Calculated properties

At the transition-state theory on r2SCAN+rVV10 level, the reaction Ta(NMe2)5 → Ta(NMe2)4* + NMe2* (Ta(NMe2)5 = pentakis(dimethylamido)tantalum) on bare Cu(111) (0.88 nm² cell, gas at 10 Pa) (remark: this method missed its lab check on sticking probabilities; crowded by its periodic images; the product can fall back, so it assumes a further step that takes 1 s; with estimated vibrations) shows a log10 of the net turnover frequency in s⁻¹ at 150 °C, neglecting competing reactions of -6.1, a log10 of the net turnover frequency in s⁻¹ at 250 °C, neglecting competing reactions of -6.7, a log10 of the net turnover frequency in s⁻¹ at 350 °C, neglecting competing reactions of -8.0 and a log10 of the net turnover frequency in s⁻¹ at 450 °C, neglecting competing reactions of -8.9.